Calculated properties

| Crystal | Symmetry | Functional | Remark | E<sub>form</sub> [eV per atom] | experiment |
|---|---|---|---|---|---|
| F<sub>6</sub>KPdRb<sub>2</sub> | I4/m, tetragonal | r²SCAN | - | -2.43 | - |
| HfZnIn | P63/mmc | GGA-PBEsol | - | -0.19 | - |
| TaTi<sub>2</sub> | Cmcm, orthorhombic | r2SCAN+SOC | - | 0.09 | - |
| CaMgPd<sub>2</sub>Si<sub>2</sub> | P-3m1, trigonal | GGA-PBEsol | - | -0.70 | - |
| I<sub>2</sub>Sn | R-3m, rhombohedral | DFT-LDA | - | -0.84 | I2Sn (C2/m): formation enthalpy = -143.5 kJ/mol (298 K) |
| BiSiTe<sub>3</sub> | R-3, rhombohedral | HSE06+D3(BJ) | - | -0.20 | - |
| As<sub>4</sub>BGa<sub>2</sub>In | Pm, monoclinic | r²SCAN | - | -0.16 | - |
| BaGa<sub>2</sub>S<sub>2</sub>Te<sub>2</sub> | Cccm, orthorhombic | PBEsol+D3(BJ) | doubtful: it includes the strain energy of another functional's geometry | -0.95 | - |